Calculated properties

8-formula-unit perovskite SrZrO₃ cell containing 1 Bi and 1 Li in place of Sr atoms, lowest-energy configuration found, zero stress, space group Pm, pseudocubic axes with a ≤ b ≤ c
functional: r²SCAN+rVV10
remark: not checked against measurements; another form of the cell is lower in this method; includes local shifts around the defects
mean polar displacement of Zr along a: 0.000 Å
mean polar displacement of Zr along b: 0.035 Å
mean polar displacement of Zr along c: 0.033 Å

amorphous In-Ga oxide (In:Ga = 3:1), In atom (with a share of the trapped electrons; neighbours O at 2.11, 2.11, 2.26 and 2.42 Å; nearest metal Ga at 2.74 Å; 1.66 Å from the defect) at an O vacancy with one H 3.6 Å away (charge -1; as H on metal; the missing O was bonded to 3 In and 1 Ga; the metals nearest to the vacant site are Ga at 1.3 Å, In at 1.7 Å, In at 2.6 Å, In at 2.6 Å and In at 3.7 Å)
functional: LAK ΔSCF on r²SCAN geometries
remark: not checked against measurements; a learned potential made the glass; metals trap two of the electrons, and in HSE06 such forms are almost never as stable as charge +1; without the cell's charged background, about 0.2 eV higher per unit of positive charge
core-level In 3d binding-energy shift (relative to its element's mean in the defect-free film): -0.65 eV

the reaction NiCp(NO)* → Ni(Cp)* + NO* on Ni/Si-terminated NiSi(111) precovered with 2.6 N(CH3)2 per nm², 1.16 nm² cell
functional: r²SCAN+rVV10//rev-vdW-DF2
remark: the same calculation in rev-vdW-DF2 missed its lab check on clean surfaces' barriers; the layer rearranges into a higher form than its reference, and a lower one may exist
energy of the transition state relative to the gas-phase reactant: -1.76 eV
energy of the transition state less that on the clean surface, both relative to the gas: 1.14 eV

wurtzite AlN in P63mc, C on N's site next to a vacancy of Al, net spin 1 μB at charge +1 and 0 μB at charge 0, in a metastable form at charge +1
functional: HSE06 + one-dimensional multiphonon theory
remark: it has rearranged away from the named sites; one charge is never the lowest (negative U); the same atoms are lower as another defect; from an extrapolated curve; such values missed their lab check badly, and real capture can be far faster
direct multiphonon capture cross-section at 300 K (hole capture at charge 0): 3.3e-20 cm²
direct multiphonon capture cross-section at 150 K (hole capture at charge 0): 3e-20 cm²
direct multiphonon capture cross-section at 450 K (hole capture at charge 0): 5.4e-20 cm²
direct multiphonon capture coefficient at 300 K (hole capture at charge 0): 3e-13 cm³/s
activation energy of the capture cross-section near 300 K (hole capture at charge 0): 0.02 eV

monoclinic hafnium(IV) oxide in P2₁/c, Re dopant on a Hf site (Re(Hf)), charge +2, spin 1/2, about C1 symmetry, nucleus: O with 1 Re at 2.00 Å and 3 Hf at 2.20 to 2.33 Å, 2.0 Å from the atom with the most spin
functional: PBEsol on HSE06 geometries
isotropic ¹⁷O hyperfine coupling a: -0.32 MHz
axial ¹⁷O hyperfine coupling b (A∥ = a + 2b): -5.27 MHz
quadrupole coupling eQVzz/h of ¹⁷O: -3.86 MHz
net spin on the atom (in its Voronoi cell): 0.033 electrons

amorphous 1:1:4 indium-gallium-zinc oxide, Zn atom (bonded to 4 O; 3.84 Å from the defect) at interstitial H (charge -1; as H on metal; nearest metals Zn at 1.6 Å, Zn at 1.8 Å, Zn at 2.7 Å, Zn at 3.0 Å and Ga at 3.1 Å)
functional: r2SCAN
remark: such values missed their lab check; a learned potential made the glass; usually not the lowest form at this charge
quadrupole coupling C_Q of ⁶⁷Zn: -19.7 MHz
field-gradient asymmetry η: 0.34

B-O cleavage by aqueous H₂PO₄⁻ etchant in a B(OH)F-OSi(OH)₃ cluster model of BSG (borosilicate glass), associative pathway, 3 additional explicit waters, etchant concentration 1 mol/L
functional: PBE0-D3(BJ)/SMD//B3LYP-D4
remark: this method missed its lab check
Gibbs energy of the reactant complex relative to the separated reactants (25 °C): -4.1 kJ/mol
Gibbs energy of the intermediate relative to the separated reactants (adduct, 25 °C): -25.2 kJ/mol
Gibbs energy of the second transition state relative to the separated reactants (B-O breaks and H transfer, 25 °C): 17.0 kJ/mol
Gibbs energy of the product complex relative to the separated reactants (25 °C): -13.4 kJ/mol

TiSi2 in Fddd, free-standing 1.24 nm thick (111) film, with a the shortest axis and c the longest, 20 atomic layers, both faces Si-terminated and cut 0.28 Å above the next Si layer, with 4.4 F atoms/nm² adsorbed in an ordered layer on the top face
functional: r2SCAN
height of F above the film's highest atom: 1.56 Å
shortest distance from adsorbed F to Si: 1.61 Å

Si₃₀B₈O₇₂ model of borosilicate glass with four B for every 15 Si, one He atom
functional: transition-state theory on rev-vdW-DF2 on r²SCAN+rVV10 geometries
remark: not checked against measurements; the glass is a bond-switching model; uncertain by an order of magnitude or more; a real film may be far more permeable
log10 of the permeability in mol/(m s Pa) (dilute gas, 25 °C, median over 5 cells): -17.4
log10 of the permeability in mol/(m s Pa) (dilute gas, 200 °C, median over 5 cells): -15.7
log10 of the permeability in mol/(m s Pa) (dilute gas, 400 °C, median over 5 cells): -14.9
log10 of the permeability in mol/(m s Pa) (dilute gas, 900 °C, median over 5 cells): -14.0

reaction Co(iPr-amd)2* → Co(CH3CH(CH3)NC(CH2)NCH(CH3)CH3)(iPr-amd)* + H* on Si-terminated CoSi2(111) precovered with 2.0 N(CH3)2 per nm², 1.49 nm² cell, iPr-amd: N,N'-diisopropylacetamidinate
functional: optB88-vdW//rev-vdW-DF2
remark: the same calculation in rev-vdW-DF2 missed its lab check on clean surfaces' barriers
activation barrier from the adsorbed reactant: 1.13 eV
energy of the transition state relative to the gas-phase reactant: -0.65 eV

hexagonal lanthanum sesquioxide, Fe dopant on a La site (Fe(La)), charge q = +1, electron spin 3, symmetry ≈ Cs
functional: PBEsol on HSE06 geometries
remark: not a gapped ground state in this method
net spin on all the Fe atoms: 3.91 electrons
net spin on all the La atoms: 0.07 electrons
net spin on all the O atoms: 2.02 electrons

gaseous ZnEt(nBu), name: butyl(ethyl)zinc
functional: binary-encounter-Bethe (BEB) theory on G0W0 levels//ωB97X-D3(BJ)
remark: not checked against measurements
total electron-impact ionization cross section at 10 eV: 0.223 Å²
total electron-impact ionization cross section at 12 eV: 0.791 Å²
total electron-impact ionization cross section at 15 eV: 3.06 Å²
total electron-impact ionization cross section at 20 eV: 7.69 Å²
total electron-impact ionization cross section at 30 eV: 14.4 Å²
total electron-impact ionization cross section at 50 eV: 19.9 Å²

wurtzite ZnO in P63mc, Li on Zn's site next to Li on Zn's site, charge -1, spin 1/2, about C1 symmetry, nucleus: O with 3 Zn at 1.93 to 1.94 Å and 1 Li at 1.95 Å, 3.0 Å from the atom with the most spin
functional: PBEsol on HSE06 geometries
isotropic ¹⁷O hyperfine coupling a: -4.09 MHz
axial ¹⁷O hyperfine coupling b (A∥ = a + 2b): -9.04 MHz
quadrupole coupling eQVzz/h of ¹⁷O: 2.24 MHz
net spin on the atom (in its Voronoi cell): 0.055 electrons

Cu(111) (clean surface), surface Cu atom (bonded to H and 9 Cu, and to B of the adsorbate; 0.1 Å above the adsorbate-free surface's top heavy atom) beside the adsorbed product of the step B2H6 → H* + B2H5* (B2H6 dissociates at its B-H bond), 1.14 nm⁻² coverage
functional: r²SCAN+rVV10
remark: the product may have lower forms
bond length Cu-H: 1.84 Å
shortest bond length Cu-Cu: 2.52 Å
longest bond length Cu-Cu: 2.58 Å
bond length Cu-B (to the adsorbate): 2.12 Å

Co(0001) (clean surface), Cl atom (bonded to 3 Co of the surface) of the adsorbed product of the step MoO2Cl2 → MoO2Cl* + Cl*, 1.19 nm⁻² coverage
functional: r²SCAN on r²SCAN+rVV10 geometries
remark: the product may have lower forms
Bader charge of Cl (ground state): -0.54 e
Bader charge of Cl (with the core hole, counting its charge): -0.04 e
adsorbate's gain of Bader electrons with the core hole (which overstates the charge transfer): 0.57

Ta (elemental tantalum) in Im-3m, freestanding NW (wire axis ∥ [100], D = 2.04 nm), 60-atom repeat unit
functional: RPBE on rescaled r²SCAN geometries
density of states at the Fermi level: 1.27 states/(eV atom)

ordered Ga₀.₅Al₀.₅Sb in P-4m2, Bi dopant on a Ga site (Bi(Ga)), atomically ordered alloy
functional: r²SCAN+rVV10 with HSE06 band edges
zero phonon line (electron capture at charge +1): 0.58 eV
relaxation energy (electron capture at charge +1): 0.08 eV
emission width at 300 K (electron capture at charge +1): 0.16 eV

gaseous Mg4(OiPr)4(Me)4, from the crystal, s.g. P2/c, 2 f.u./primitive cell
functional: rev-vdW-DF2
dipole moment: 0.01 D
lowest harmonic wavenumber: 44 cm-1
mean Mg-C bond length: 2.104 Å
mean Mg-O bond length: 2.065 Å
mean bridged Mg-Mg distance: 3.037 Å

Y₂O₃ in non-crystalline form, one N2 molecule, at the transition state in the bottleneck of one simulation cell, centered 1.82 Å from the nearest atom of the unperturbed glass, shortest contact N···O 2.18 Å
functional: r²SCAN+rVV10
remark: a learned potential made the glass; bonds of the glass change; the gas is partly an ion, which semilocal DFT favours; a lower path may be missing
harmonic wavenumber of the guest with the glass held still (highest mode): 2270 cm-1
harmonic wavenumber of the guest with the glass held still (2nd highest mode): 400 cm-1
harmonic wavenumber of the guest with the glass held still (3rd highest mode): 330 cm-1
harmonic wavenumber of the guest with the glass held still (4th highest mode): 310 cm-1
harmonic wavenumber of the guest with the glass held still (5th highest mode): 270 cm-1

amorphous 5:1:6 indium-gallium-zinc oxide, O atom (bonded to 3 In and 1 Zn at 2.00 to 2.34 Å), quenched, defect-free, sample ID 7
functional: r2SCAN
remark: such values missed their lab check; a learned potential made the glass
quadrupole coupling C_Q of ¹⁷O: 3.11 MHz
field-gradient asymmetry η: 0.58

ferroelectric o-phase (Pca21) Hf₀.₅Zr₀.₅O₂ (001) layer between two grounded Mo (110) contacts, 8 cation planes thick, ordered alloy, bcc Mo strained to fit the film, abrupt single-domain model, polarization counted from cubic fluorite, with Hf in place of all the outermost cations at its top interface
functional: TASK on r²SCAN+rVV10 geometries
remark: not checked against measurements
difference between the polarities in the two interfaces' mean electron barrier (polarized up minus down): -0.04 eV

ordered Hf₀.₅Zr₀.₅O₂ in Pc, Al dopant on a Hf site complexed with a Ti dopant on a Hf site (Al(Hf)–Ti(Hf)), polar orthorhombic phase, Hf and Zr in alternate (001) planes, charge 0, spin 1/2, about C1 symmetry, nucleus: Zr with 7 O at 2.01 to 2.28 Å, 2.25 Å from the atom with the most spin
functional: HSE06
remark: a lower, rearranged state exists; the isotropic part is numerically unsure by about 3 MHz; the isotropic part lacks core polarization
principal ⁹¹Zr hyperfine value (smallest in size): 5.03 MHz
principal ⁹¹Zr hyperfine value (middle in size): 6.26 MHz
principal ⁹¹Zr hyperfine value (largest in size): 6.75 MHz

H₃PO₄-mediated Si–O bond scission in the SiO₂ model cluster Si(OSiH₃)(OH)₂-OSiH₃ in water, +1 explicit H2O, [etchant] = 1 M, associative route
functional: PBE0-D3(BJ)/SMD//B3LYP-D4
remark: this method missed its lab check
Gibbs energy barrier at 25 °C (largest rise from the reactants or any minimum reached first): 76.0 kJ/mol
log10 of the Eyring rate per bond in s⁻¹ (25 °C, 1 mol/L of etchant): -0.5

gas-phase abstraction Rh(EtCp)(cod) + OH → Rh(cyclo[CH2CH2CHCHCH2CHCHCH])(EtCp) + H2O, cod: 1,5-cyclooctadiene
functional: ωB97X-D3(BJ)
C-H distance (reacting bond in the first reactant): 1.10 Å
C-H Mayer bond order (reacting bond in the first reactant): 0.93
Hirshfeld charge on the Rh in the first reactant: 0.35 e
Hirshfeld charge on the C at the reaction site in the first reactant: -0.08 e

amorphous SiO₂ slab bearing 4.1 OH per square nanometer of surface, band of the symmetric C-H stretch of CH2 bonded to C and N (one mode per cell) at the reacting site after the step O-H* + (O)2Hf(NEtMe)2* → (O)3Hf(NEtMe)* + HNEtMe (earlier: Hf(NEtMe)4 binds at O-H and loses NEtMe as HNEtMe, then the grafted group loses NEtMe as HNEtMe to another O-H), slab model with a cell area of 1.5 nm²
functional: r²SCAN+rVV10
remark: such values missed their lab check in r2SCAN+rVV10; one small patch, and a learned potential made the glass; the product may have lower forms
harmonic wavenumber: 2968 cm-1
anharmonic wavenumber (Morse estimate): 2832 cm-1
harmonic wavenumber with D in place of H: 2162 cm-1

the reaction CH3CH2OH* → CH2CH2OH* + H* on Ru(0001) precovered with 1.3 dmpd per nm², 1.59 nm² cell, dmpd: 2,4-dimethylpentadienyl
functional: optB88-vdW//rev-vdW-DF2
remark: the same calculation in rev-vdW-DF2 missed its lab check on clean surfaces' barriers
activation barrier from the adsorbed reactant: 0.74 eV
reverse activation barrier from the separately adsorbed products: 0.87 eV

Ta₂N (tantalum heminitride) in P-31m, K dopant on a Ta site (K(Ta)), chemical potentials bounded by the elemental phases or spontaneous vacancy formation, competing compounds not considered
functional: PBEsol on r²SCAN geometries
remark: not checked against measurements
solution energy (Ta-rich, K from bulk K): 5.32 eV
solution energy (N-rich, K from bulk K): 3.74 eV

SiO2 on the polar faces of 4H-SiC (model 4), added N atom (bonded to 2 H at 1.01 Å and 1 C at 1.43 Å; 0.6 Å into the amorphous SiO2 from the interface at the Si face (0001) of 4H-SiC) at a regular C-C bond with added NH (charge 0; 0.1 Å into the 4H-SiC from the interface at the Si face (0001) of 4H-SiC) in a stack
functional: HSE06 ΔSCF
remark: atoms' shifts narrowly missed their lab check; one small model of the interface; a bond of the stack has broken; the named bond stays whole, and another breaks
core-level N 1s binding energy (from the valence band maximum of 4H-SiC, calibrated to one measured line): 396.68 eV

the gas-phase reaction Ru(C2H5)Cp(CO)2 + Si(CH3)(OSiH3)3 → Ru(C2H5)(CH3)(CO)2 + Si(OSiH3)3(cyclo[CHCHCHCHCH]), second reactant: a molecular model of a methyl; surface modeled: a low-k organosilicate
functional: ωB97M-V//ωB97X-D3(BJ)
remark: not checked against measurements; another of the model's groups binds in the highest saddle, which may lie too low; part of the path wasn't followed, so the barrier may be higher
activation enthalpy at 298 K (from separated reactants, singlet path): 251.3 kJ/mol

interstitial Cu inside the layer in free-standing monolayer 1T-PtSe2
functional: HSE06
remark: the same atoms are lower as another defect; not checked against measurements
binding energy of the free neutral atom to the sheet (positive if bound): 0.94 eV

hexagonal ZnO (P63mc) with Mo substituting for 6.25% of the Zn atoms (2.6×10²¹ cm⁻³), supercell with periodic neutral dopants, lattice constants from r2SCAN for the undoped host, m site, no spin-orbit
functional: LAK on r²SCAN geometries
remark: not checked against measurements; another form is close in energy, and other methods may prefer it
Fermi level above the conduction band edge (undoped host with as many electrons in rigid bands): 1.737 eV
density of states at the Fermi level (undoped host with as many electrons in rigid bands): 3.3e+21 per eV per cm³

cubic BN, Cu substitutional on B, M_tot = 3 μ_B at q = +1, M_tot = 2 μ_B at q = 0
functional: r2SCAN
mass-weighted displacement ΔQ between the charge states (+1/0): 0.77 amu^½ Å
largest displacement of an atom between the charge states (+1/0): 0.07 Å